Computed values

Formula  System  Theory  Remark  Core-level Hf 4f7/2 binding-energy shift (relative to the substrate's own line) [eV]
amorphous HfO2 with 6.7 OH groups/nm²  surface Hf atom (bonded to 6 O, and to Cl of the adsorbate; 3.1 Å below the adsorbate-free surface's top heavy atom) beside intact adsorbed GeCl4, adsorbate coverage of 0.84 per nm²  PBEsol ΔSCF on r2SCAN+rVV10 geometries  its lab check passed, but had no case like this; one small patch, and a learned potential made the glass; at best metastable, as a reacted form is lower; less sure for a transition metal in a compound  0.50